hydroxylated α-cristobalite SiO<sub>2</sub>(101) (4.9 OH/nm², single silanols), etch step (*O)2SiF2 + H2O(g) + H2O(g) → (*O)SiF2(OH) + *OH + H2O(g) (H2O breaking the Si-O back bond, with a second H2O as the proton's relay; once the site has reacted with 1 HF), 1.63 nm² cell by rev-vdW-DF2//r²SCAN+rVV10 (remark: r2SCAN+rVV10 missed its lab check on barriers; a higher saddle may lie on the way; the saddle covers only a later part of the step; the saddle covers only part of the step) → intrinsic activation barrier (referenced to the adsorbed reactants) 0.89 eV, energy of the transition state with respect to the infinitely separated reactants -0.44 eV, ΔE‡_rev (adsorbed products → TS) 0.29 eV, largest forward energy span between any two states of the reaction profile, including desorption 1.18 eV